DFT results

4H-carborundum in P6₃mc, chlorine-on-carbon substitution, C_h site, net magnetic moment 1 μB when the charge is 0 and 0 μB when it is -1 by r2SCAN (remark: such values missed their lab check) -> Franck–Condon shift d_FC in charge state 0, from the geometry of charge state -1 0.51 eV, Huang–Rhys factor on the q = 0 potential energy surface, starting from the q = -1 structure 8.0, effective vibrational energy ħΩ of the charge 0 state along the 0/-1 configuration coordinate 58 meV, Franck–Condon shift d_FC in charge state -1, from the geometry of charge state 0 0.42 eV, Huang–Rhys factor on the q = -1 potential energy surface, starting from the q = 0 structure 6.3, effective vibrational energy ħΩ of the charge -1 state along the 0/-1 configuration coordinate 58 meV
β-trisilicon tetranitride, bismuth-on-silicon substitution, total spin moment of 0 μB in the -1 charge state and 1 μB in the -2 charge state by HISS (remark: it has rearranged away from the named sites; such values missed their lab check) -> Franck–Condon shift d_FC in charge state -1, from the geometry of charge state -2 1.12 eV, Huang–Rhys factor on the q = -1 potential energy surface, starting from the q = -2 structure 31, effective vibrational energy ħΩ of the charge -1 state along the -1/-2 configuration coordinate 31 meV, Franck–Condon shift d_FC in charge state -2, from the geometry of charge state -1 1.08 eV, Huang–Rhys factor on the q = -2 potential energy surface, starting from the q = -1 structure 35, effective vibrational energy ħΩ of the charge -2 state along the -1/-2 configuration coordinate 26 meV